## wurtzite GaN [P63mc], In on Ga's site next to interstitial N, net spin 2 μB at charge +1 and 1 μB at charge 0, in a metastable form at charge 0
DD-r²SCAN results
remark: the pair isn't bound at some charges; such barriers missed their lab check, and real ones can be far lower
classical hole capture barrier at charge 0 from the configuration coordinate diagram: 0.49 eV
nonradiative hole capture barrier in the Marcus approximation, charge state 0 before capture: 0.39 eV

## monoclinic HfO2 [P21/c], Nb on Hf's site next to Si on Hf's site, net spin 1 μB at charge +2 and 0 μB at charge +1
r2SCAN results
remark: the same atoms are lower as another defect; one charge would lose its carrier to a band; from an extrapolated curve; such barriers missed their lab check, and real ones can be far lower
classical electron capture barrier at charge +2 from the configuration coordinate diagram: 1.90 eV

## sapphire (Al₂O₃), C_Al defect, net spin 1 μB at charge +2 and 0 μB at charge +1
r2SCAN results
remark: from an extrapolated curve; such barriers missed their lab check, and real ones can be far lower
classical hole capture barrier at charge +1 from the configuration coordinate diagram: 0.20 eV
nonradiative hole capture barrier in the Marcus approximation, charge state +1 before capture: 0.22 eV

## hexagonal La2O3 [P-3m1], Sn on La's site, net spin 0 μB at charge +1 and 1 μB at charge 0, in a metastable form at charge 0
DD-r²SCAN results
remark: one charge is never the lowest (negative U); the carrier changes its orbital on the way; one vibration describes it poorly; the host also self-traps holes; such barriers missed their lab check, and real ones can be far lower
classical hole capture barrier at charge 0 from the configuration coordinate diagram: 1.24 eV

## wurtzite ZnO, Ga_Zn–V_O pair, net spin 0 μB at charge +3 and 1 μB at charge +2, in a metastable form at charge +3
r2SCAN results
remark: one charge is never the lowest (negative U); the pair isn't bound at some charges; from an extrapolated curve; such barriers missed their lab check, and real ones can be far lower
classical electron capture barrier at charge +3 from the configuration coordinate diagram: 0.00 eV
electron capture barrier from Marcus theory (initial charge state +3): 0.00 eV
nonradiative hole capture barrier in the Marcus approximation, charge state +2 before capture: 0.17 eV